First-principles data

We ran r2SCAN on Y₅Zn₄Al (P4/mmm) and found that its avg. Bader vol. (Y) is 17.6 Å3, its avg. Bader vol. (Zn) is 27.5 Å3 and its avg. Bader vol. (Al) is 30.2 Å3.

We ran r2SCAN+rVV10 on KGaCl₄ (Pnna) and found that its splitting of the top two valence bands is 0.00 eV.

We ran r2SCAN on MgHfCu₂ (P4/mmm) and found that its imaginary dielectric function ε2 (interband only) at 0.5 eV is 33, its imaginary dielectric function ε2 (interband only) at 0.75 eV is 26, its imaginary dielectric function ε2 (interband only) at 1 eV is 23, its imaginary dielectric function ε2 (interband only) at 1.25 eV is 23, its imaginary dielectric function ε2 (interband only) at 1.5 eV is 27 and its imaginary dielectric function ε2 (interband only) at 2 eV is 12.

When BaAg₂TiO₄ (I222) is calculated with r2SCAN, the O 2p orbital occupancy per atom is 5.0 and the barycentre of the filled part of the O 2p band referenced to the valence band edge Ev is -3.70 eV.

We ran r2SCAN on Ca₂Mg₃Au₂In (Cm) and found that its plasma frequency ωp is 4.35 eV, its square root of the mean-square Fermi velocity is 6.05 ×10⁵ m/s, its figure of merit ρ0λ is 17.0 ×10⁻¹⁶ Ω m², its lowest plasma frequency ωp is 3.43 eV, its Drude plasma energy (maximum over directions) is 5.11 eV and its figure of merit ρλ along the optimal transport axis is 12.5 ×10⁻¹⁶ Ω m².

We ran r2SCAN on La₂Pt₄Zn₃Sn (P4̄m2) (remark: elastically unstable) and found that its crystallographic density Dx is 11.4 g/cm³.

We ran r2SCAN+rVV10 shifted to the HSE06 gap on Sr2SI2 (R-3m) and found that its photon energy at which the direct absorption coefficient reaches 1 μm⁻¹ is 4.39 eV, its calculated energy difference ΔE (absorption onset minus band gap) is 0.49 eV, its photon energy at which the direct absorption coefficient reaches 10 μm⁻¹ is 4.49 eV, its α_direct at λ = 589 nm is 0.00 per μm and its ideal solar cell efficiency for a 0.5 μm thick absorber with direct absorption only is 0.0 %.

When RbNdMnTe₃ (Cmcm) is calculated with r2SCAN+rVV10 shifted to the HSE06 gap, the n∞ is 2.55, the electronic dielectric constant is 6.48, the n at 589 nm is 2.95, the long-wavelength birefringence is 0.225, the Δn(589 nm) is 0.464 and the photon energy at which the direct absorption coefficient reaches 1 μm⁻¹ is 2.33 eV.

When C₄H₉B₅La₂O₁₅ (Cc) is calculated with r2SCAN+rVV10, the shortest H–O bond length is 0.97 Å, the shortest H–C bond length is 1.09 Å, the shortest C–O bond length is 1.26 Å, the shortest B–O bond length is 1.34 Å and the shortest La–O bond length is 2.39 Å.

When Pb2VO(AsO4)2 (P21/c) is calculated with r2SCAN+U, the unsigned on-site spin magnetic moment (V, w/ SOC) is 0.74 μ_B and the total ms (with SOC) is 1.00 μB per formula unit.

We ran r2SCAN on YPd6Sn (P4/mmm) and found that its bare Drude plasma energy is 3.74 eV, its minimum principal-axis bare plasma energy ħω_p,min is 3.67 eV, its total solar absorptance of an opaque surface is 42 %, its visible light transmittance of a 10 nm film is 18 %, its width of the hyperbolic frequency range is 0.00 eV and its interband ε2 averaged over 800–2500 nm is 28.

We ran r2SCAN+rVV10 on CoCrSe₄ (P2/m) and found that its bulk elastic modulus is 55 GPa.